{"compound": "bare Cu(111) surface", "system": "surface Cu atom (bonded to 9 Cu, and to O of the adsorbate; 0.1 Å above the adsorbate-free surface's top heavy atom; one of 2 alike) beside intact adsorbed Si(nPr)(OMe)3, coverage 0.67 per nm²", "method": "r²SCAN on r²SCAN+rVV10 geometries", "ground-state q_Bader(Cu) [e]": 0.13, "Bader charge of Cu with the core hole (hole charge included) [e]": 0.63}
{"compound": "single interstitial Cu atom in a-TiO2", "system": "charge +2, mean over cells", "method": "r2SCAN meta-GGA", "remark": "a learned potential made the glass", "Bader charge of Cu at the migration saddle point [e]": 1.14, "total spin magnetic moment at the top of the migration barrier [μB]": 1, "minimum Cu–neighbour separation at the saddle point of the migration path [angstrom]": 1.80, "saddle-point strain energy of the amorphous network during migration [eV]": 2.48}
{"compound": "aluminum arsenide", "space_group": "F-43m", "system": "Cu interstitial at the (111) ISF, charge +1", "method": "r2SCAN meta-GGA", "Bader charge of Cu at the lowest-energy site in the fault [e]": -0.06, "nearest-neighbour distance of Cu at the lowest-energy site in the fault [angstrom]": 2.385, "Bader charge on Cu in the bulk-like region far from the fault [e]": 0.21, "nearest-neighbor distance of Cu far from the fault [angstrom]": 2.488}
{"compound": "zinc oxide", "space_group": "P6_3mc", "system": "interstitial copper atom at an I₂-type stacking fault on (0001), charge +1", "method": "r2SCAN meta-GGA", "Bader charge of Cu at the lowest-energy site in the fault [e]": 0.59, "nearest-neighbour distance of Cu at the lowest-energy site in the fault [angstrom]": 1.796, "Bader charge on Cu in the bulk-like region far from the fault [e]": 0.58, "nearest-neighbor distance of Cu far from the fault [angstrom]": 1.788}
{"compound": "single Cu impurity atom in glassy SiO2 with 1 OH group to 6 Si", "system": "charge +1, mean over cells", "method": "r2SCAN meta-GGA", "remark": "the glass is a bond-switching model", "Bader charge of Cu at the migration saddle point [e]": 0.79, "total spin magnetic moment at the top of the migration barrier [μB]": 0, "minimum Cu–neighbour separation at the saddle point of the migration path [angstrom]": 2.07, "saddle-point strain energy of the amorphous network during migration [eV]": 0.71}
{"compound": "Cu adatom on porous free-standing graphene lacking one six-atom ring, with 6 in-plane O atoms taking the place of the rim atoms", "system": "where it lands", "method": "r²SCAN+rVV10", "atoms-in-molecules (AIM) charge on Cu [e]": 0.09, "Hirshfeld magnetic moment of Cu [μB]": 0.77, "spin moment of the whole cell (N↑ − N↓) [μB]": 1, "d_min(Cu–C) [angstrom]": 2.12}
{"compound": "cuprite (cuprous oxide)", "system": "defect pair of a vacant O site and a Cl atom occupying an O lattice site, charge -1, atom: Cu with 1 Cl at 2.15 Å and 5 Cu at 2.34 to 2.65 Å, part of the defect", "method": "r2SCAN meta-GGA", "Cu Bader charge q (ground state) [e]": 0.18, "Δq_Bader(Cu) relative to the pristine bulk [e]": -0.37}
{"compound": "VN", "space_group": "P-6m2", "system": "Cu migration by the vacancy mechanism, on N's site, paired with a vacancy of N", "method": "r2SCAN meta-GGA", "Bader charge of Cu in the lowest-energy configuration [e]": -0.85, "magnetic moment of Cu in the lowest-energy state [μB]": 0.0, "relaxation volume Ω_rel of the lowest-energy state [Å^3]": 10.3, "closest Cu-V contact in the lowest-energy structure [angstrom]": 2.12, "closest Cu-N contact in the lowest-energy structure [angstrom]": 2.40}
{"compound": "tantalum disilicide", "space_group": "P6_222", "system": "Cu diffusion via vacancies, on Ta's site, paired with a vacancy of Ta", "method": "r2SCAN meta-GGA", "Bader charge of Cu in the lowest-energy configuration [e]": -0.02, "magnetic moment of Cu in the lowest-energy state [μB]": 0.0, "relaxation volume Ω_rel of the lowest-energy state [Å^3]": -5.0, "closest Cu-Si contact in the lowest-energy structure [angstrom]": 2.43, "closest Cu-Ta contact in the lowest-energy structure [angstrom]": 2.92}
{"compound": "ruthenium", "space_group": "P6_3/mmc", "system": "Cu diffusion via vacancies, on Ru's site, paired with a vacancy of Ru", "method": "r2SCAN meta-GGA", "Bader charge on Cu at the saddle point [e]": 0.02, "local magnetic moment on Cu in the transition state [μB]": 0.02, "relaxation volume at the saddle point [Å^3]": -3.4, "nearest copper-ruthenium distance at the transition state [angstrom]": 2.47}
{"compound": "tantalum nitride", "space_group": "P-6m2", "system": "Cu diffusion via vacancies, on N's site, paired with a vacancy of N", "method": "r2SCAN meta-GGA", "Bader charge on Cu at the saddle point [e]": -1.02, "local magnetic moment on Cu in the transition state [μB]": 0.11, "relaxation volume at the saddle point [Å^3]": 12.3, "nearest copper-tantalum distance at the transition state [angstrom]": 2.28, "nearest copper-nitrogen distance at the transition state [angstrom]": 2.95}
{"compound": "molybdenum mononitride", "space_group": "Pnma", "system": "interstitial Cu atom", "method": "r2SCAN meta-GGA", "partial charge on copper from Bader analysis [e]": 0.33, "magnetic moment on the Cu atom [μB]": 0.0, "defect relaxation volume [Å^3]": 13.9, "d_min(Cu-N) [angstrom]": 1.83, "d_min(Cu-Mo) [angstrom]": 2.36}
{"compound": "Cu/h-BN free-standing monolayer with a pentagon-heptagon grain boundary, tilt angle 21.8°, homoelemental B-B bonds (one Cu atom)", "system": "where it lands from above", "method": "r²SCAN+rVV10", "atoms-in-molecules (AIM) charge on Cu [e]": 0.03, "Hirshfeld magnetic moment of Cu [μB]": 0.56, "spin moment of the whole cell (N↑ − N↓) [μB]": 1, "d_min(Cu–B) [angstrom]": 2.09}
{"compound": "Cu_W in a-W39Si23N38", "system": "mean over sites", "method": "r2SCAN meta-GGA", "remark": "a learned potential made the glass", "atoms-in-molecules (AIM) charge on Cu [e]": 0.15, "volume of the Bader basin of Cu [Å^3]": 12.7, "local magnetic moment of Cu [μB]": 0.0, "distance between Cu and the closest atom [angstrom]": 2.05}
{"compound": "Al3Sc", "space_group": "Pm-3m", "system": "Cu on Al's site at the antiphase boundary on (111), with a shift of 1/2[1-10]", "method": "r²SCAN (VASP)", "QTAIM charge of Cu in the site adjacent to the fault plane [e]": -1.0, "d_min(Cu–Al) at the site closest to the fault plane [angstrom]": 2.750, "off-site shift Δr(Cu) at the site closest to the fault [angstrom]": 0.06, "Bader charge on Cu in the bulk-like region far from the fault [e]": -0.9, "shortest Cu–Al bond length far from the fault [angstrom]": 2.818, "distance of the Cu atom from its ideal site in the bulk-like region far from the fault [angstrom]": 0.00}
{"compound": "single interstitial Cu atom in a-Zn2SiO4", "system": "charge +1, mean over cells", "method": "r2SCAN meta-GGA", "remark": "a learned potential made the glass", "Bader charge of Cu at the migration saddle point [e]": 0.71, "total spin magnetic moment at the top of the migration barrier [μB]": 0, "minimum Cu–neighbour separation at the saddle point of the migration path [angstrom]": 2.00, "saddle-point strain energy of the amorphous network during migration [eV]": 0.96}
{"compound": "indium nitride", "space_group": "P6_3mc", "system": "interstitially incorporated copper at the (10-10)-plane IDB* between inversion domains, charge +1", "method": "r2SCAN meta-GGA", "Bader charge of Cu at the lowest-energy site in the fault [e]": 0.41, "nearest-neighbour distance of Cu at the lowest-energy site in the fault [angstrom]": 1.912, "Bader charge on Cu in the bulk-like region far from the fault [e]": 0.40, "nearest-neighbor distance of Cu far from the fault [angstrom]": 2.067}
{"compound": "aluminum", "space_group": "Fm-3m", "system": "brittle cleavage along a (111) sheet of Cu solutes occupying Al lattice sites, 3.63 Cu per nm² or 1 per 4 primitive cells of the plane, neutral cell, cut between atomic planes 2.30 Å apart, with Cu in the crystal before cleaving", "method": "r2SCAN meta-GGA", "partial charge on copper from Bader analysis [e]": -0.78, "d_min(Cu-Al) [angstrom]": 2.751, "elongation along the sheet normal [angstrom]": -0.12}
{"compound": "ruthenium aluminide", "space_group": "Pm-3m", "system": "Cu diffusion via vacancies, on Ru's site, paired with a vacancy of Ru", "method": "r2SCAN meta-GGA", "Bader charge of Cu in the lowest-energy configuration [e]": -0.74, "magnetic moment of Cu in the lowest-energy state [μB]": 0.0, "relaxation volume Ω_rel of the lowest-energy state [Å^3]": -2.0, "closest Cu-Al contact in the lowest-energy structure [angstrom]": 2.61, "closest Cu-Ru contact in the lowest-energy structure [angstrom]": 2.89}
{"compound": "an extra Cu atom in amorphous Ta2O5", "system": "charge +1, mean over cells", "method": "r2SCAN meta-GGA", "remark": "a learned potential made the glass", "Bader charge of Cu at the start of migration [e]": 0.81, "total spin magnetic moment at the initial NEB endpoint [μB]": 0, "distance from Cu to its nearest atom at the start of migration [angstrom]": 1.88, "deformation energy of the glass, initial site of the hop [eV]": 0.56}
{"compound": "tungsten", "space_group": "Pm-3n", "system": "Cu diffusion via vacancies, on W's site, paired with a vacancy of W", "method": "r2SCAN meta-GGA", "Bader charge of Cu in the lowest-energy configuration [e]": -0.51, "magnetic moment of Cu in the lowest-energy state [μB]": 0.0, "relaxation volume Ω_rel of the lowest-energy state [Å^3]": -11.0, "closest Cu-W contact in the lowest-energy structure [angstrom]": 2.74}
{"compound": "single Cu impurity atom in densified SiO2 glass", "system": "charge 0, mean over cells", "method": "r2SCAN meta-GGA", "remark": "the glass is a bond-switching model", "Bader charge of Cu at the start of migration [e]": 0.60, "total spin magnetic moment at the initial NEB endpoint [μB]": 1, "distance from Cu to its nearest atom at the start of migration [angstrom]": 1.81, "deformation energy of the glass, initial site of the hop [eV]": 5.34}
{"compound": "low quartz (silica)", "system": "defect pair of an interstitial Cu atom and a C atom occupying a Si lattice site, charge +1, atom: Cu with 4 O at 2.06 to 2.14 Å and 1 C at 2.66 Å, part of the defect", "method": "r2SCAN meta-GGA", "Cu Bader charge q (ground state) [e]": 0.73}
{"compound": "dimolybdenum nitride", "space_group": "I4_1/amd", "system": "Cu interstitial migration", "method": "r2SCAN meta-GGA", "Bader charge of Cu in the lowest-energy configuration [e]": -0.61, "magnetic moment of Cu in the lowest-energy state [μB]": 0.0, "relaxation volume Ω_rel of the lowest-energy state [Å^3]": 13.4, "closest Cu-Mo contact in the lowest-energy structure [angstrom]": 2.30, "closest Cu-N contact in the lowest-energy structure [angstrom]": 2.87}